| Compound | Symmetry | Case | Method | Remark | Result |
|---|---|---|---|---|---|
| Ir(111) (clean surface) | - | surface Ir atom (bonded to 9 Ir, and to F of the adsorbate; level with the adsorbate-free surface's top heavy atom; one of 3 alike) beside reacted ClF3 (split into Cl (on Ir) and 3 × F (on Ir)), adsorbed at an areal density of 0.98/nm² | r2SCAN ΔSCF on r2SCAN+rVV10 geometries | its lab check passed, but had no case like this; other products may be lower | core-level Ir 4f7/2 binding energy (from the Fermi level, calibrated to one measured line) 60.93 eV; core-level Ir 4f7/2 binding-energy shift (relative to the substrate's own line) 0.13 eV; initial-state part of the Ir 4f7/2 shift (relative to the substrate's own line) 0.11 eV; final-state (screening) part of the Ir 4f7/2 shift (relative to the substrate's own line) 0.02 eV |
| CF3CHO adsorbed on Rh(111) | - | - | RPBE//rev-vdW-DF2 | the same calculation in rev-vdW-DF2 missed its lab check | adsorption energy (negative if bound) -0.15 eV; formation energy (against H2O(g), CH4(g), HF(g) and H2(g)) 5.16 eV |
| NTi | No. 225 | (113) surface, off-axis (111) (N termination), non-reconstructed, step termination of lowest PBEsol energy at midpoint μ, min. coordination 3 at N, nitrogen deficiency of 0.33 atoms/period after accounting for bulk and terraces | LDA on rescaled PBEsol geometries | not checked against measurements | surface energy (chemical potentials midway between the pure elements' limits) 2.92 J/m2 |
| Dy2O3 | No. 206 | C(O) | DD-RSH-CAM | - | distance from the C atom to its nearest neighbour, O (charge +4) 1.28 Å; displacement of the C atom from the lattice site (charge +4) 2.23 Å; distance from the C atom to its nearest neighbour, O (charge +3) 1.40 Å; displacement of the C atom from the lattice site (charge +3) 2.18 Å; distance from the C atom to its nearest neighbour, O (charge +2) 1.34 Å; displacement of the C atom from the lattice site (charge +2) 1.24 Å |
| amorphous oxide with a metal composition of In:Ga:Zn = 2:1:2 | - | In atom (bonded to 5 O; 2.67 Å from the defect) at interstitial H (charge -1; as H on metal; nearest metals Zn at 1.5 Å, Zn at 1.9 Å, Zn at 2.3 Å, In at 2.7 Å and Zn at 3.3 Å) | DFT (r2SCAN) | not checked against measurements; a learned potential made the glass; usually not the lowest form at this charge; includes a lasting rearrangement of the glass; without the cell's charged background, about 0.2 eV higher per unit of positive charge; with the core hole its sign may differ | initial-state In 1s binding-energy shift (relative to its element's mean in the defect-free film) -0.11 eV; initial-state In 1s binding-energy shift (relative to the same atom without the defect) -0.46 eV |
| Ge2Mo | No. 62 | r2SCAN-optimized geometry with lattice parameters b < a < c | LAK + Boltzmann transport with a constant mean free path | the same calculation in r2SCAN missed its lab check | apparent carrier density from the size of the mean Hall coefficient at 295 K 0.589 ×10²² cm⁻³; Hall mobility at 295 K per nm of mean free path 0.843 cm²/(V s) |
| hydroxylated (001) surface of anatase TiO2, bearing 4.7 terminal OH groups per square nanometre | - | reaction O-H* + (O)2TiCl2* → (O)3TiCl* + HCl (later ligand exchange; following O-H* + TiCl4 → O-TiCl3* + HCl and then O-H* + O-TiCl3* → (O)2TiCl2* + HCl; the grafted Ti is bonded to two O of the surface), 1.28 nm² surface cell | rev-vdW-DF2//r2SCAN+rVV10 | r2SCAN+rVV10 missed its lab check on barriers; may be largely strain | activation barrier 1.04 eV; reverse barrier (from an intermediate) 0.47 eV |
| Pca2₁ ZrO2 with 18.8% Sn on the cation sites | - | unstressed, one Zr26Sn6O64 SQS, uniform polarization inversion, polar → tetragonal → reversed polar | DFT-PBEsol | not checked against measurements | switching barrier 32.4 meV per formula unit; energy of the reversed state relative to the start, with the dopants left in place 1.6 meV per formula unit; spontaneous polarization (half the charge switched along c) 46.2 μC/cm² |
| amorphous oxide with a metal composition of In:Ga:Zn = 1:1:4 | - | Zn atom (bonded to 4 O; 3.45 Å from the defect) at an O vacancy (charge 0; the missing O was bonded to 2 In and 2 Zn; nearest metals In at 1.8 Å, In at 2.2 Å, Zn at 2.4 Å, Zn at 3.0 Å and Zn at 3.4 Å) | LAK on r2SCAN geometries | such values missed their lab check; a learned potential made the glass; it may ionize in a larger cell | quadrupole coupling C_Q of ⁶⁷Zn 9.8 MHz |
| amorphous Ga-Zn oxide (Ga:Zn = 5:1) | - | O atom (bonded to 3 Ga; 3.62 Å from the defect) at an O vacancy (charge +2; the missing O was bonded to 4 Ga; nearest metals Ga at 1.9 Å, Ga at 2.1 Å, Ga at 2.2 Å, Ga at 2.4 Å and Ga at 3.6 Å) | DFT (r2SCAN) | not checked against measurements; a learned potential made the glass; without the cell's charged background, about 0.2 eV higher per unit of positive charge; with the core hole its sign may differ | initial-state O 1s binding-energy shift (relative to its element's mean in the defect-free film) 0.41 eV; initial-state O 1s binding-energy shift (relative to the same atom without the defect) 0.02 eV |
| reaction Ti(Cp)* → Ti* + (Cp)* on Si-terminated TiSi(210) (axes b < c < a) | - | - | optB88-vdW//rev-vdW-DF2 | the same calculation in rev-vdW-DF2 missed its lab check; DFT didn't follow the whole path | activation barrier from the adsorbed reactant 1.82 eV |
| gas-phase reaction HfI4 + NH3 → HfI3(NH2) + HI | - | - | ωB97M(2)//PBE0-D3(BJ) | not checked against measurements; the barrier from the reactants' complex may be much higher | activation enthalpy at 298 K (one step, from separated reactants) 78.3 kJ/mol |